First-principles data

tetragonal IrCoPtAl (P4mm, tetragonal); r2SCAN; magnetic moment per atom: 0.65 μB per atom
monoclinic MnFe4PtNi2 (Cm, monoclinic); PBEsol; magnetic moment per atom: 1.92 μB per atom
rhombohedral CoNiAl6(11-20) slab (R3m, rhombohedral), film thickness 5.5 Å; r2SCAN+rVV10; magnetic moment per atom: 0.27 μB per atom
Y3CuAl5, thin (10-10)-oriented layer, film thickness ~12 Å, plane indexed on the ordered lattice, Tb replacing the outermost Y atoms; PBEsol; magnetic moment per atom: 0.69 μB per atom